DFT results

With RPA@r2SCAN, we obtain for LaNi₂P₂ (I4/mmm, no. 139) a formation energy of -1.0 eV/atom.

Calculations on SSe₂TeZn₄ (P4̄m2, no. 115) with DFT (r2SCAN) yield a formation energy of -0.8 eV/atom.

Calculations on AsO₁₀PTa₂ (P4̄m2, no. 115) with WC (remark: doubtful: it includes the strain energy of another functional's geometry) yield a formation energy of -2.3 eV/atom.

With DFT (PBEsol), we obtain for Mn₅Sc (F4̄3m, no. 216) (remark: not the ground state) a formation energy of 0.0 eV/atom.

Calculations on IrMoPtW (Pmmm, no. 47) with PET-OMat-S (machine-learned potential) yield a formation energy of -0.3 eV/atom.

Calculations on CsSiH2 (C2) with PET-OMAD-S (machine-learned potential) yield a formation energy of -0.2 eV/atom.

Calculations on tungsten trisulfide (P4/nmm, no. 129) with hybrid DFT (HSE06) (remark: doubtful: it relaxed to a cell whose proportions differ from the given one's by over 8%) yield a formation energy of 0.0 eV/atom.

Calculations on Au₃CaSc₂ (P4/mmm, no. 123) with hybrid DFT (HSE06) yield a formation energy of -0.8 eV/atom.

Calculations on HgHfF6 (R-3) with SCAN+rVV10 (remark: doubtful: it relaxed to a cell whose proportions differ from the given one's by over 8%) yield a formation energy of -3.1 eV/atom.

Calculations on ReS₈Sn₂Ti (C2/m, no. 12) with PET-MAD-S 1.6 (machine-learned potential) yield a formation energy of -0.7 eV/atom.

With hybrid DFT (HSE06), we obtain for YScAg4 (C2/m) a formation energy of -0.3 eV/atom.

With DFT (PBEsol), we obtain for MgCdS2 (I-42d) a formation energy of -1.0 eV/atom.